| compound | theory | surface energy σ [J/m²] |
|---|---|---|
| hexagonal La₂O₃(011̄1) surface | r²SCAN | 0.76 |